Calculated properties

[r2SCAN+D3(BJ)] C10H4F2O2Se (space group Pnma): orientationally averaged effective hole mass (harmonic average) = 8.131 m_0, arithmetic mean of the Voigt and Reuss shear moduli = 4.80 GPa, E_VRH = 12.71 GPa, VRH Poisson's ratio = 0.323
[PBEsol] RuSr3O6 (space group C2/m), uniaxial [100] strain of -1%: net magnetic moment μ = 0.20 μB per atom
[AK13] SnCaRb2Te4 (space group I-42m): relative permittivity εr (electronic contribution, averaged over directions) = 5.028, static refractive index n(0) averaged over directions = 2.242
[WC] GaNb6Ti (space group Amm2): N(E) within ~0.2 eV of EF = 1.102 states/eV per atom
[PBEsol] HgAuCsSe2 (space group Cmme), lattice fixed to that of CsAuHgS2: Debye temperature from elastic constants = 113.8 K
[PBEsol] ordered K1.5Rb1.5H2F (space group C2): effective mass of electrons = 0.63 m_0
[MACE-MPA-0 (machine-learned potential)] VGe2 (space group P6222), +1.2% biaxial strain in the (11-20) plane: strain energy = 4.510 meV atom⁻¹, average in-plane stress (tensile positive) = 3.961 GPa
[r2SCAN] In2GeS4 (space group I-4m2), at 8 GPa: atomic volume = 19.5 Å3/atom
[HSE06] PtCoMg4Ba2 (space group Amm2), Amm2-ordered, unlike-pair fraction 67%: net magnetic moment μ = 0.21 μB per atom
[r2SCAN+rVV10] Lu2La2SiGeO (space group I4mm): N(E) within ~0.4 eV of EF = 0.679 states/eV per atom
[LDA] Al4CoU (space group P-62m): net magnetic moment μ = 0.21 μB per atom
[r2SCAN] CdAg2SiSe2Te2 (space group Fmm2), biaxial ε∥ = +2%, (001) plane: strain energy = 3.078 meV atom⁻¹, average in-plane stress (tensile positive) = 0.878 GPa
[PBEsol] Ga4Co2Fe (space group I4/mmm), biaxial ε∥ = -1.2%, (001) plane (remark: doubtful): N(E) within ~0.2 eV of EF = 0.556 states/eV per atom
[optB88-vdW] Mn2CrGeS6 (space group R3), +1.5% uniaxial strain along [0001]: net magnetic moment μ = 0.60 μB per atom
[LAK] LiScRhPt (space group F-43m): ΔEf = -0.88 eV atom⁻¹
[BEEF-vdW] Mg2Pb5Se2Te5 (space group R3m): computed band gap = 0.58 eV
[TM] MnAl (space group Pm-3m), -0.75% uniaxial strain along [111]: atomic volume = 12.4 Å3/atom
[OFR2] FeNb8 (space group I4/mmm): N(E) within ~0.2 eV of EF = 0.994 states/eV per atom
[PBEsol] Mo2Sr3Se7 (space group I4/mmm): net magnetic moment μ = 0.24 μB per atom
[LDA] CrTa3Zr2 (space group R-3m) (remark: doubtful: it includes the strain energy of another functional's geometry): ΔEf = 0.06 eV atom⁻¹
[SCAN] AgLa4Mg3 (space group P4/mmm): N(E) within ~0.2 eV of EF = 0.907 states/eV per atom
[HSE06] WZr8 (space group I4/mmm): computed band gap = 0.00 eV
[HSE06] Ga5P2BiSb2 (space group R3m): computed band gap = 0.00 eV
[optPBE-vdW] Ga8P4As3Sb (space group P3m1), -1% uniaxial strain along [11-20]: atomic volume = 23.1 Å3/atom